DFT results

compound, case, functional, remark, result
the gas-phase dissociative electron attachment e⁻ + TaCl3(OEt) → TaCl3⁻ + OEt, -, ωB97M-V//ωB97X-D3(BJ), not checked against measurements; a ground state's spin is unsure; a structure keeps a stray imaginary mode, thermochemical threshold energy at 0 K 3.15 eV
aqueous equilibrium [Fe(C2H9N2)(OH)(H2O)4]³⁺ ⇌ [Fe(C2H8N2)(OH)(H2O)3]²⁺ + H2O + H⁺, "ligand, in any protonation state: ethylenediamine", r²SCAN-D4/SMD//B3LYP-D4 with 12 explicit outer waters, the same calculation in ωB97M-V/SMD missed its lab check; the method's mean absolute error on like measurements is 2.6 log units, pKa at 25 °C 0.5